{"formula": "cleavage of the Si–O bond by aqueous HF2⁻ in the Si(OH)F2-OSiH3 cluster model of SiO2", "case": "microsolvated by 4 extra waters, 1 mol/L etchant, associative route", "xc": "r2SCAN-D4/SMD//B3LYP-D4", "remark": "this method missed its lab check; the change with temperature is unreliable", "log10 of the Eyring rate per bond in s⁻¹ (80 °C, 1 mol/L of etchant)": 8.0}
{"formula": "aqueous-phase scission of the germanium–silicon bond in Ge(SiH3)(OH)2-SiH3 (a molecular model for SiGe) by NH3", "case": "3 additional explicit water molecules, 1 M etchant, direct pathway without adduct formation", "xc": "ωB97M-V/C-PCM//B3LYP-D4", "remark": "this method missed its lab check; the change with temperature is unreliable; ωB97M-V's barriers for Ge and SiGe are far above those from measured etch rates", "log10 of the Eyring rate per bond in s⁻¹ (80 °C, 1 mol/L of etchant)": -10.3}